Simulation summary

AgAlSb4O12 (space group P2/m), neutral Sb vacancy (site 2 of 2), 36-atom supercell by DFT (PBE) => average outward displacement of the defect's nearest neighbors 0.152 Å, largest atomic shift in the host crystal 0.391 Å
CuAl4 (space group Immm) by PET-MAD-S 1.6 (machine-learned potential) => average volume per atom 14.8 A^3/atom